Simulation summary

With GGA-PBEsol, we obtain for a (001)-stacked superlattice of perovskite-structured SrTiO$_{3}$ and BaZrO$_{3}$ (1 and 1 cation planes in turn, stress-free, space group Pc) (remark: not checked against measurements) a lowest zone-center optical phonon (40-atom cell, no LO-TO splitting) of 61 cm-1 and a highest zone-center optical phonon (40-atom cell, no LO-TO splitting) of 802 cm-1. Calculations on the reaction Al(py)* + 3 F* → AlF3(py)(g) (py = pyridine) at the added Al atom (originally bonded to 5 F) on α-AlF3(01-12) with one added AlF3 unit (1.92 nm² cell) with ωB97M-V//r2SCAN+rVV10 (remark: not checked against measurements; a state may be metastable) yield a desorption energy of the etch product of 2.79 eV. With PBEsol (partly with r2SCAN force constants) + T-matrix and Boltzmann transport, we obtain for silicon-site molybdenum (MoSi) in 3C-SiC (No. 216) (charge +2, no free-carrier scattering, 1e20 defects/cm³) (remark: the same calculation in r2SCAN missed its lab check on dopants that give free carriers; from a small supercell, whose images affect the defect strongly) a mean phonon-defect scattering rate from the mass change alone (2 THz) of 0.55 ns⁻¹, a mean phonon-defect scattering rate from the mass change alone (3 THz) of 4.1 ns⁻¹, a mean phonon-defect scattering rate from the mass change alone (4 THz) of 25 ns⁻¹, a mean phonon-defect scattering rate from the mass change alone (6 THz) of 290 ns⁻¹, a mean phonon-defect scattering rate from the mass change alone (8 THz) of 82 ns⁻¹ and a mean phonon-defect scattering rate from the mass change alone (12 THz) of 58 ns⁻¹. Calculations on an O atom (bonded to 1 In, 1 Ga and 2 Zn; 3.84 Å from the defect) at interstitial H (charge -1; as a hydroxyl; nearest metals Zn at 2.5 Å, Zn at 2.6 Å, Zn at 2.7 Å, Ga at 2.8 Å and Ga at 2.8 Å) in amorphous indium gallium zinc oxide with an atomic ratio of In:Ga:Zn = 1:3:6 with LAK on r2SCAN geometries (remark: such values missed their lab check; a learned potential made the glass; metals trap two of the electrons, and in HSE06 such forms are almost never as stable as charge +1; the sign means little, as η is near 1) yield a quadrupole coupling C_Q of ¹⁷O of -3.29 MHz. Calculations on antimony-site boron (BSb) in antimonselite (Sb$_{2}$Se$_{3}$) (on the 4c site with 6 Se neighbours at a mean 2.95 Å) with HSE (remark: a further charge may be stable; a charge may not be stable; a lower state may be missing) yield a lowest stable charge of -2 e. Calculations on the Al vacancy on Al/Ni-terminated D513 Ni2Al3(01-11) (ideal cut, lowest-energy termination) with PBEsol + transition-state theory with r2SCAN vibrations (remark: the same calculation in r2SCAN missed its lab check on pure metals' adatoms; its lowest form is Ni vacancy plus Ni on Al's site; a lower form of the defect may exist; this ideal face wouldn't be stable in equilibrium) yield a log10 of the defect's own diffusion coefficient in cm²/s at 300 °C (along [100]) of -7.6, a log10 of the surface mass-transport diffusivity δD in cm³/s at 100 °C (along [100], stoichiometric crystal) of -36.7, a log10 of the surface mass-transport diffusivity δD in cm³/s at 300 °C (along [100], stoichiometric crystal) of -26.9 and a log10 of the surface mass-transport diffusivity δD in cm³/s at 400 °C (along [100], stoichiometric crystal) of -24.2. Calculations on Co_Ni at the Σ3 (111)[1$\bar{1}$0] STGB in CsCl-type NiAl (substituting for Ni 2.6 Å from the boundary plane, one solute atom per 0.57 nm²) with r²SCAN (remark: not checked against measurements) yield a segregation energy from a substitutional site in bulk NiAl (negative if bound) of -0.06 eV. Calculations on the reaction N-H* + HfCl4 → N-HfCl3* + HCl at a full inhibitor layer of butanal (bound by butanal → C4H8O*; 0.9 per nm²) on amorphous Si3N4 with 4.3 NH2 and 4.3 NH per nm² (1.16 nm² cell, gas at 10 Pa) with transition-state theory on rev-vdW-DF2//r2SCAN+rVV10 (remark: not checked against measurements; from a constrained structure, not a true saddle; its edge-sharing tetrahedra may be unusually reactive; one patch of a glass that a learned potential made; the slab has a lower form; with estimated vibrations) yield a Arrhenius activation energy of the reaction from the adsorbed state (250 °C) of 0.65 eV, a log10 of the rate constant of the reaction from the adsorbed state in s⁻¹ (250 °C) of 6.9, a log10 of the reverse rate constant in s⁻¹ (250 °C) of 12.4 and a log10 of the reaction probability per collision (250 °C) of 0.0. With RPBE//rev-vdW-DF2, we obtain for monoclinic ZrO$_{2}$ (No. 14) (remark: not checked against measurements) a harmonic free energy of formation at 200 °C (from solid Zr and O2 gas at 1 bar) of -2.895 eV/atom, a harmonic free energy of formation at 300 °C (from solid Zr and O2 gas at 1 bar) of -2.830 eV/atom and a harmonic free energy of formation at 400 °C (from solid Zr and O2 gas at 1 bar) of -2.767 eV/atom. Calculations on the thermal Rh ALD recipe on Rh(111) with Rh(HFAC)(CO)$_{2}$ dosed first and O$_{3}$ second (doses: 10 Pa for 2 s then 100 Pa for 10 s, with 5 s purges, hfac: hexafluoroacetylacetonate) with a mean-field microkinetic model on rev-vdW-DF2 (worse than guessing on published processes) (remark: this model missed its lab check; the model has no sink for the precursor's carbon, so any that stays limits growth; no growth of Rh, with solid RhO2 favoured; that may be false, as this functional puts deposition too far uphill) yield a net Rh growth per cycle (100 °C) of 0.00 atoms/nm², a net Rh growth per cycle (200 °C) of 0.00 atoms/nm² and a net Rh growth per cycle (300 °C) of 0.00 atoms/nm². With HISS, we obtain for a vacancy–arsenic defect pair (VO–AsSi) in α-quartz SiO$_{2}$ (No. 154) (net spin 1 μB at charge +2 and 0 μB at charge +1, in a metastable form at charge +1) (remark: it has rearranged away from the named sites; an unsure charge correction) a mass-weighted displacement ΔQ between the charge states (+2/+1) of 2.83 amu^½ Å and a largest displacement of an atom between the charge states (+2/+1) of 0.18 Å. Calculations on the reaction CCC* → C2* + C* on Mo(110) with harmonic transition-state theory on rev-vdW-DF2 (remark: this method missed its lab check on barriers) yield a log10 of the forward rate constant in s⁻¹ (200 °C) of 4.2, a log10 of the forward rate constant in s⁻¹ (300 °C) of 5.8, a log10 of the forward rate constant in s⁻¹ (400 °C) of 6.9 and a log10 of the backward rate constant in s⁻¹ (300 °C, per site at unit coverages) of -1.2. Calculations on gaseous SnCl3(SMe2) (name: trichloro(dimethyl sulfide)tin) with ωB97M-V//ωB97X-D3(BJ) (remark: not checked against measurements) yield an adiabatic electron affinity (the anion is in loosely held pieces) of 3.82 eV. Calculations on one H2O molecule in Al$_{2}$SiO$_{5}$ with an amorphous structure with transition-state theory on rev-vdW-DF2 on r2SCAN+rVV10 geometries (remark: not checked against measurements; a learned potential made the glass; for the intact gas, which may also react with the glass; uncertain by an order of magnitude or more; a real film may be far more permeable; in some cells a lower path may be missing, or one of the path's saddles is unconfirmed, so the barrier may be too low) yield a log10 of the permeability in mol/(m s Pa) (dilute gas, 200 °C, median over 5 cells) of -27.4, a log10 of the permeability in mol/(m s Pa) (dilute gas, 400 °C, median over 5 cells) of -24.1 and a log10 of the permeability in mol/(m s Pa) (dilute gas, 900 °C, median over 5 cells) of -20.7. Calculations on a Si dangling bond (backed by two Si and one O) with added H near the interface of HfO2/SiO2 on Si(001) (0.5 Å into the Si from interface 4, the lower (001) face of Si against SiO2) with HSE (remark: one site in one model; a lower structure may be missing; this method missed its lab check) yield a passivation reaction energy (negative if exothermic) exchanging atoms with H2 molecules (Fermi level at mid-gap of Si) of -1.37 eV. Calculations on the reaction Si-CH3 + H2S → Si-SH + CH4 of one molecule with one Si-CH3 bond in hydrogenated amorphous silicon carbonitride (SiCN:H) with 39% H (modelled as Si36N22C28H54) (at one 1.87 Å bond picked for a low transition state, with the attacked Si bonded to 1 N and 3 C, and the leaving C to 3 H and 1 Si at angles of 111°, 111° and 112° to the bond) with rev-vdW-DF2 on r2SCAN+rVV10 geometries (remark: the same calculation in r2SCAN+rVV10 missed its lab check on reaction energies; the glass is a bond-switching model) yield a reaction energy (from the free gas and the empty glass, with the by-product removed to the gas, negative if favourable) of -0.86 eV.